DFT results

At the r²SCAN level, TcZr2 (I4/mmm) shows a mean atomic volume of 19.8 Å³ per atom. According to r2SCAN+rVV10, ZnSeO4 (Pnma) has a mean atomic volume of 12.2 Å³ per atom. At the r2SCAN+rVV10 level, PdSeCl (P4_2/mmc) shows a mean atomic volume of 22.3 Å³ per atom. At the r²SCAN level, AlNi4Nd (Cmmm) shows a mean atomic volume of 14.3 Å³ per atom. According to r²SCAN, Sr(HCO2)(OH) (P-1) has a mean atomic volume of 13.5 Å³ per atom. According to r2SCAN+rVV10, MgCuLiTe2 (P3m1) has a mean atomic volume of 22.3 Å³ per atom. According to r²SCAN, BaGeP2 (I-42d) has a mean atomic volume of 26.0 Å³ per atom. At the r2SCAN+rVV10 level, CsSbO2 (C2/c) shows a mean atomic volume of 23.1 Å³ per atom.